Ruddlesden–Popper Ba₃Zr₂O₇; a calculation of effective masses (r²SCAN on HSE06's structure, without spin-orbit coupling); electron effective mass in the lightest direction: 0.38 m_0; electron density-of-states effective mass: 1.12 m_0; interband spacing to the next-higher band at the electron band edge: 0.17 eV; minimum CB to CB+1 separation ΔE_min around the CBM: 0.12 eV; energy of the lowest opposite-spin conduction state above the conduction band minimum: 0.00 eV; average effective mass of holes: 3.73 m_0
K2Nb3F9 (C2/m); r²SCAN+rVV10 (remark: or more); electron effective mass in the lightest direction: 50.00 m_0; heaviest principal electron mass: 50 m_0; lowest hole effective mass in any crystal direction: 50.00 m_0; hole effective mass in the heaviest direction: 50 m_0